Computed values

## InGa₂Al₃P₆ in No. 8
PET-OMat-S (machine-learned potential) results
bulk modulus B_0: 75 GPa